First-principles data

r2SCAN gives NiPd2Zn (#139) a volume per atom of 13.4 Å^3/atom. r²SCAN+rVV10 predicts that ScSbF6 (#148) has a theoretical density of 3.88 g cm⁻³, a decomposition energy ΔE_d (compound minus competing phases) of 108 meV/atom and a cohesive energy of the solid of 4.83 eV/atom. r²SCAN+rVV10 predicts that GeSeS3 (#15) has a net spin moment of 0.00 μB per atom. r²SCAN+rVV10 predicts that Au4MoTe4 (#2) has a theoretical density of 10.80 g cm⁻³, a decomposition energy ΔE_d (compound minus competing phases) of 74 meV/atom, a cohesive energy of the solid of 3.54 eV/atom and a N(E_F) of 0.23 per eV per atom. r2SCAN gives La3LuO6 (#146) a volume per atom of 16.4 Å^3/atom. r²SCAN+rVV10 predicts that Cd4AlPTe4 (P21) has a volume per atom of 31.6 Å^3/atom. r2SCAN gives a (10-11)-oriented NiCrO3 surface (#148) a surface energy σ of 1.28 J/m². r2SCAN gives a (010)-oriented WNiBe surface (#62) (no spin) a surface energy σ of 3.52 J/m². r2SCAN predicts that MnPtGe (#62) has a theoretical density of 11.04 g cm⁻³, a decomposition energy ΔE_d (compound minus competing phases) of 21 meV/atom, a cohesive energy of the solid of 4.75 eV/atom and a N(E_F) of 0.29 per eV per atom. derived from DFT (r²SCAN) gives NaLiTi2H2F12 (#15) a r²SCAN bandgap before the G₀W₀ correction of 5.21 eV. r2SCAN predicts that Fe3Ru3Ag (#156) has an enthalpy of formation of 0.24 eV/atom. r2SCAN predicts that Y2WN4 (#62) has a volume per atom of 14.0 Å^3/atom. r²SCAN+U predicts that Ni3TiO5 (P21/c) has an enthalpy of formation of -1.90 eV/atom. r2SCAN predicts that Cr5C2Se (#65) (remark: the magnetic order is undecided) has a maximum atomic magnetic moment μ_max of 3.67 μB, a volume magnetization μ_0M of 0.76 T and an absolute spin polarisation at the Fermi level of 80 %. r2SCAN gives LuCr4Si2 (#58) a shear elastic modulus of 84 GPa and a tensile modulus of 195 GPa. r2SCAN predicts that CrAuAl2 (#59) has an enthalpy of formation of -0.34 eV/atom. r2SCAN predicts that Au2RuO5 (#74) has an enthalpy of formation of -0.50 eV/atom. r²SCAN+rVV10 predicts that CuHgSbSe3 (#198) has a theoretical density of 6.18 g cm⁻³ and a cohesive energy of the solid of 2.78 eV/atom. r²SCAN+rVV10 gives MnHf3Te4 (P-3m1) (remark: the magnetic order is undecided) a net spin moment of 0.00 μB per atom. r²SCAN+rVV10 predicts that ScInHfS5 (R-3m) has an enthalpy of formation of -1.55 eV/atom. r2SCAN predicts that Li12Zn7CrSi4O24 (#6) has a theoretical density of 3.61 g cm⁻³, a decomposition energy ΔE_d (compound minus competing phases) of 22 meV/atom and a cohesive energy of the solid of 4.78 eV/atom. PBEsol predicts that Co2Pd14S7 (Fmm2) has a maximum atomic magnetic moment μ_max of 1.55 μB, a volume magnetization μ_0M of 0.15 T, an absolute spin polarisation at the Fermi level of 54 % and an energy by which FM order is favored over the best competing order of 6 meV per magnetic atom. r²SCAN+rVV10 predicts that Hf2WO7 (#1) has an enthalpy of formation of -3.22 eV/atom. r²SCAN+U gives Cu2SiO4 (P4/nmm) a volume per atom of 11.8 Å^3/atom.